Calculated properties

compound  symmetry  functional  result
Ni6Pd2N  Fm-3m  r²SCAN  volume 11.1 Å^3/atom
tripotassium hexafluorocuprate  #14  r²SCAN  m$_{e}$* (DOS) 34 m0; effective DOS N$_{c}$ (T = 300 K) 4.9e+21 per cm³; energy separation to the next conduction band of the same spin 0.00 eV; m$_{h}$* (DOS) 39 m0; 300 K effective density of valence-band states N$_{V}$ 6.2e+21 per cm³; energy separation to the next valence band of the same spin 0.00 eV